## In4SbAs3 (P21/m)
r²SCAN+rVV10 results
density: 5.69 g/cm³
cohesive energy: 3.06 eV/atom

## delafossite YCuO2 (R-3m)
r²SCAN results
density: 5.00 g/cm³
energy above competing phases: 21 meV/atom
cohesive energy: 6.02 eV/atom

## zinc-blende AlAs (F-43m)
r²SCAN+rVV10 results
density: 3.72 g/cm³
energy above competing phases: -608 meV/atom
cohesive energy: 4.01 eV/atom
measured: density 3.76 g/cm³ (zincblende, calculated from lattice parameter), cohesive energy 3.78 eV per atom

## NaMgSbO4 (Pnma)
r²SCAN results
density: 4.84 g/cm³
cohesive energy: 4.45 eV/atom

## InAl3O6 (R3)
SCAN results
density: 5.17 g/cm³

## NbVO5 (P212121), spin-paired calculation
r²SCAN results
density: 3.25 g/cm³
cohesive energy: 6.31 eV/atom

## Ru2HfSi (Fm-3m)
r²SCAN+rVV10 results
density: 11.78 g/cm³
energy above competing phases: -88 meV/atom
cohesive energy: 7.08 eV/atom

## Rb32ThTi7O32 (P1)
r²SCANh results
density: 4.04 g/cm³
energy above competing phases: 10 meV/atom

## ScMg7 (Fm-3m), spin-paired calculation
r²SCAN results
density: 1.93 g/cm³
states at Fermi level: 0.782 per eV per atom

## LiBiNi30O32 (P4/mmm)
r²SCAN+U results
density: 6.90 g/cm³
energy above competing phases: 38 meV/atom

## SrPd (Fm-3m), no spin
r²SCAN results
density: 5.51 g/cm³
cohesive energy: 3.37 eV/atom
states at Fermi level: 0.041 per eV per atom

## Y2V2Si3O12 (I41/acd)
r²SCAN+U+rVV10 results
density: 4.32 g/cm³
energy above competing phases: 30 meV/atom